orthorhombic Al₄ZrTiO₁₀ [Amm2], neutral vacant O site (next to 2 Al and 2 Zr), 48-site supercell, all Δμ = 0 relative to the elemental phases | PBEsol | ΔEf 6.1 eV
CrVP2O8F2 [P-1], neutral Cr interstitial, 28-atom cell, from the pure elements | PBEsol | ΔEf -1.5 eV
trigonal Sn₂PtS₂Se₄ [P3m1], neutral S on the Se site (site 3 of 4), 63-site supercell, all Δμ = 0 relative to the elemental phases | revTPSS (remark: doubtful: it includes the strain energy of another functional's geometry) | ΔEf 0.1 eV
LiIr2AgO6 [R3], neutral Ir vacancy (site 1 of 2), 40-atom cell, from the pure elements | PET-MAD-S 1.6 (machine-learned potential) | ΔEf 2.1 eV
tetragonal Sc₄NiCu₃ [P4/mmm], neutral vacant Ni site, 32-site supercell, all Δμ = 0 relative to the elemental phases | PBEsol | ΔEf 1.5 eV
trigonal Mg₂Zn₄S₅Te [P3], neutral vacant Zn site (next to 4 S), 36-site supercell, all Δμ = 0 relative to the elemental phases | r²SCAN+D3(BJ)-ATM (remark: doubtful: it includes the strain energy of another functional's geometry) | ΔEf 4.7 eV
Nb2Cr3Si [R-3m], neutral Cr-on-Nb antisite, 24-atom cell, from the pure elements | PET-OMat-S (machine-learned potential) | ΔEf 1.2 eV
trigonal AlB₂P₃ [P3m1], neutral vacant Al site (site 2 of 2), 36-site supercell, all Δμ = 0 relative to the elemental phases | r2SCAN | ΔEf 1.7 eV
Ti4CuGaN2 [P-6m2], neutral Cu interstitial, 32-atom cell, from the pure elements | PBEsol | ΔEf -0.3 eV
tetragonal MgZnO₂ [P4̄2₁m], neutral Mg on the Zn site (site 1 of 2), 32-site supercell, all Δμ = 0 relative to the elemental phases | LDA (remark: doubtful: it includes the strain energy of another functional's geometry) | ΔEf -2.1 eV
trigonal TiPt₃Si₆ [P3m1], neutral vacant Pt site (site 1 of 3), 30-site supercell, all Δμ = 0 relative to the elemental phases | PBEsol | ΔEf 2.3 eV
monoclinic Zr₃Ta₂Ti₃Si₈ [Pm], neutral vacant Ti site (site 3 of 3), 32-site supercell, all Δμ = 0 relative to the elemental phases | HSE06 (remark: doubtful: it includes the strain energy of another functional's geometry) | ΔEf 2.9 eV